DFT results

Formula; Space group; System; Theory; Remark; Result
Pt-Sn compound PtSn₂; Pnnm, orthorhombic; -; LDA; -; density of states within about 0.2 eV of the Fermi level 0.506 states/eV per atom
RhGeO4; Cmmm; +1% uniaxial strain along [010]; LDA; -; volume 9.9 Å³ per atom
zirconium rhodium arsenide (ZrRhAs); F4̄3m, cubic; -; SCAN; -; mean electron mass 0.89 electron masses
Ca₂AsH; P3̄m1, trigonal; -; LAK; doubtful; hole mass (harmonic mean over directions) 0.928 m_e